{"compound": "Zr₃YN₄(100) surface", "space_group": "Pm3̄m, No. 221", "method": "DFT (r2SCAN)", "adsorption energy of F by r2SCAN [eV]": -2.734}
{"compound": "IrY₂O₆", "space_group": "P2₁2₁2₁, No. 19", "method": "DFT (r2SCAN)", "shear modulus [GPa]": 38, "Young's modulus [GPa]": 98}